Computed values

Mn grain boundary diffusion along the Σ9 (114)[1-10] symmetric tilt boundary in fcc Cu by r2SCAN (remark: this method missed its lab check) -> E_m(Mn_Cu–V_Cu) along [1-10] 0.71 eV, E_m(Mn_Cu–V_Cu) along [22-1] 0.95 eV